First-principles data

| Formula | Case | Functional | Remark | Result |
|---|---|---|---|---|
| (0001) face of beta-Si3N4 carrying 6.0 NH2 sites and 6.0 NH sites per nm² | band of the Si-N stretch of NH2 bonded to Si (mixed with the motion of the slab's own bonds; one mode per cell) at the reacting site after the step N-HfCl3* + N2H4 → N-HfCl2(NHNH2)* + HCl (earlier: HfCl4 binds at N-H and loses Cl as HCl), 1.5 nm² cell | DFT-PBEsol | such values missed their lab check in r2SCAN+rVV10; the product may have lower forms | harmonic frequency 879 1/cm |
| hydroxylated α-cristobalite SiO2(101) (single silanols, 4.9 OH/nm²) | gain peak (mostly the O-H stretch of OH bonded to Si) in the infrared difference spectrum (after less before, reacting groups only, field normal to the surface, 20 cm-1 line width) of the step O-HfBr3* + H → O-HfBr2* + HBr (earlier: HfBr4 binds at O-H and loses Br as HBr), 1.6 nm² cell | r²SCAN+rVV10 | such values missed their lab check in r2SCAN+rVV10; the product may have lower forms | harmonic frequency 3817 1/cm |
| otherwise H-covered Si(001)-2×1, with its top layer of Ge | band of the wag of SiH2 bonded to two Ge (one mode per cell) at the reacting site before the step SiH2* → Si* + H2(g) (bridging the two atoms of one dimer (Ge and Ge)), 2.4 nm² cell | DFT-PBEsol | - | harmonic frequency 548 1/cm |
| amorphous HfO2 with 6.7 OH per nm² | band of the Hf-Cl stretch of Cl bonded to Hf (mixed with the antisymmetric Hf-O stretch of OH bonded to two Hf; one mode per cell) at the reacting site after the step O-H* + HfCl4 → O-HfCl3* + HCl, 1.2 nm² cell | r²SCAN+rVV10 | such values missed their lab check in r2SCAN+rVV10; one small patch, and a learned potential made the glass; the product may have lower forms; less sure, as it couples to atoms that were held | harmonic frequency 372 1/cm; ν̃_harm with H replaced by ²H 367 1/cm |